DFT results

Rb2NaTiCl6 in Immm | r2SCAN+U+rVV10 | hole eff. mass (c direction) 3.0 m_0 | effective hole mass parallel to a 4.1 m_0 | b-axis hole mass mh,b 6.6 m_0
Sr2MgAu3As4 in P-4m2 | DFT-r2SCAN | σ_abs/V for a small spherical nanoparticle in water at λ = 400–700 nm 14 μm²/μm³ | σ_abs/V for a small spherical nanoparticle in water at λ = 700–1350 nm 9.0 μm²/μm³
HfZrCTe in P-3m1 | DFT-r2SCAN | cell volume per atom 17.9 A^3/atom
MnFe3Sb2(PO4)6 in P1 | r2SCAN+U | cell volume per atom 13.1 A^3/atom
Y4Rh2Ga in R-3m | DFT-r2SCAN | unscreened plasma frequency 3.45 eV | Fermi-surface rms average of vF 4.32 ×10⁵ m/s | bulk resistivity × electron mean free path 18.6 ×10⁻¹⁶ Ω m² | ωp,min 3.38 eV | largest intraband plasma frequency 3.58 eV | ρ0λ along the best axis 16.6 ×10⁻¹⁶ Ω m²
Ca3Ni2Si4O14 in C2/c | r2SCAN+U | avg. Bader charge (Ca) 1.66 e | avg. Bader charge (Ni) 1.51 e | avg. Bader charge (Si) 3.31 e | avg. Bader charge (O) -1.52 e
SrMgIn2 in Cmcm | DFT-r2SCAN | average volume of strontium atoms by Bader partitioning 21.6 Å3 | average volume of magnesium atoms by Bader partitioning 10.2 Å3 | average volume of indium atoms by Bader partitioning 40.7 Å3
Sr11InP9 in Iba2 | r2SCAN+rVV10 | energy above the convex hull 0.0 meV per atom | atomization energy per atom 3.93 eV atom⁻¹ | mass density 3.96 g/cm^3